Computed values

crystal & space group & system & method & remark & result \\
\hline
RbCoO$_6$Cl & No. 149 & - & MACE-MPA-0 (machine-learned potential) & - & lowest zone-centre optic mode frequency (negative when imaginary) 68.92 cm-1 \\
Mg2CdZnS4 & P1 & - & PET-OMat-S (machine-learned potential) & - & Hill shear modulus 21.56 GPa; Young's modulus (Voigt–Reuss–Hill average) 57.42 GPa; highest Γ-point phonon frequency of the simulation cell 383.4 cm-1; E − E(R3m ordering) -9.232 meV atom⁻¹; VRH Poisson's ratio 0.332; aggregate compressional wave velocity V$_P$ 5.179 km/s \\
LuMnOTe$_2$ & No. 12 & - & DFT (r2SCAN) & - & magnetization M 0.8 Bohr magnetons per atom \\
Pb2CdS2Se & C2/m & - & r²SCAN+SOC & - & m$_h$* (harmonic average over directions) 0.225 m₀ \\
Sr2CdH6 & I4/mmm & - & DFT (r2SCAN) & - & calculated minimum direct band gap 2.590 eV \\
BaPdPb$_3$ & No. 107 & - & DFT (PBEsol) & without LO-TO splitting & highest Γ-point phonon frequency 153 cm-1 \\
C$_{10}$H$_6$Br$_2$AgAt$_4$N$_2$ & No. 2 & under 1 GPa pressure & HSE06+D3(BJ) & - & calculated band gap 0.0 eV \\
PdCo$_2$PtGe$_2$ & No. 156 & - & DFT (r2SCAN) & - & cell volume per atom 14 Å3/atom \\